Simulation summary

OZn, Co at the Zn position, q = +1, spin state 2S = 4
functional: DFT-HSE06
Co–O distance to the 3 nearest O neighbors: 1.88 Å
force constant k of the Co–O stretch (3 nearest O atoms): 8.5 eV/Å²
interatomic distance r(Co–O) to the 4th closest O atom: 1.89 Å
bond-stretching force constant k between Co and its 4th closest O atom: 8.2 eV/Å²

GaInO4Zn [R3m], Co at the Zn position, ordered approximant, q = +1 defect with 4 unpaired e⁻
functional: DFT-r2SCAN
distance between Co and its nearest O neighbour: 1.86 Å
k_stretch(Co–O) for the nearest O: 9.2 eV/Å²
Co–O distance (2nd to 3rd nearest O atoms): 1.91 Å
Co–O stretching force constant for the 2nd to 3rd nearest O atoms: 6.7 eV/Å²
interatomic distance r(Co–O) to the 4th closest O atom: 1.94 Å
bond-stretching force constant k between Co and its 4th closest O atom: 5.4 eV/Å²